We ran r²SCAN+D3(BJ) on C8H6O4 (space group P-1) (at 4 GPa) and found that its lattice constant a is 6.186 Å, its lattice constant b is 6.720 Å, its lattice constant c is 7.780 Å, its density is 1.947 g/cm³, its mean distance to the nearest neighbour is 1.170 Å and its shortest distance from C to its first shell of neighbours is 1.072 Å.

We ran r2SCAN on PbCd4S3Se2 (space group I4mm, #107) and found that its lattice constant a is 4.046 Å, its lattice constant c is 27.92 Å, its density is 6.619 g/cm³ and its mean distance to the nearest neighbour is 2.698 Å.

We ran r2SCAN on Ga5P2AsSb2 (space group I-4m2, #119) (-2% biaxial strain in the (001) plane) and found that its lattice constant a is 3.997 Å, its lattice constant c is 29.31 Å, its density is 5.171 g/cm³, its mean distance to the nearest neighbour is 2.456 Å, its shortest distance from Sb to its first shell of neighbours is 2.577 Å and its longest distance from Sb to its first shell of neighbours is 2.586 Å.

When Hf4SnS4Se6 (space group P3m1, #156) (+1% uniaxial strain along [1-100]) is calculated with r²SCAN+rVV10, the lattice constant a is 3.740 Å, the lattice constant c is 30.41 Å, the density is 6.506 g/cm³, the mean distance to the nearest neighbour is 2.615 Å, the shortest distance from Hf to its first shell of neighbours is 2.545 Å and the longest distance from Hf to its first shell of neighbours is 2.681 Å.

When Sr2AuZn (space group P21/m, #11) (+0.75% biaxial strain in the (001) plane) is calculated with r2SCAN, the lattice constant a is 6.343 Å, the lattice constant b is 4.555 Å, the lattice constant c is 8.965 Å, the density is 5.950 g/cm³, the mean distance to the nearest neighbour is 2.989 Å and the shortest distance from Zn to its first shell of neighbours is 2.693 Å.

We ran r2SCAN on Hf6NO (space group R-3, #148) and found that its lattice constant a is 5.560 Å, its lattice constant c is 15.46 Å, its density is 13.25 g/cm³ and its mean distance to the nearest neighbour is 2.225 Å.

When C5H5FIN (space group P21/m, #11) is calculated with HSE06+D3, the lattice constant a is 6.795 Å, the lattice constant b is 6.327 Å, the lattice constant c is 8.718 Å, the density is 2.061 g/cm³, the mean distance to the nearest neighbour is 1.210 Å and the β of the conventional cell is 104.6 °.

When ZrTiPd2Si2 (space group R3m, #160) (+0.8% biaxial strain in the (11-20) plane) is calculated with HSE06, the lattice constant a is 4.215 Å, the lattice constant c is 20.80 Å, the density is 6.400 g/cm³, the mean distance to the nearest neighbour is 2.531 Å, the shortest distance from Si to its first shell of neighbours is 2.495 Å and the longest distance from Si to its first shell of neighbours is 3.008 Å.